- A15 PdV3, Ga replacing Pd, 25% Ga: DFT (PBEsol) D(E) averaged from about 0.4 eV below to about 0.4 eV above E_F 1.129 states/eV per atom
- SrCu2Al3 in Cmcm: HSEsol D(E) averaged from about 0.4 eV below to about 0.4 eV above E_F 0.179 states/eV per atom
- In7Sn2 in P-31m, Pb substituting for Sn, 1 in 6: r2SCAN+SOC D(E) averaged from about 0.4 eV below to about 0.4 eV above E_F 0.461 states/eV per atom
- C4HfSi2W in P3m1, No. 156, Ge replacing C (next to 4 Si), 1 in 16: HSE06 hybrid DFT D(E) averaged from about 0.4 eV below to about 0.4 eV above E_F 0.267 states/eV per atom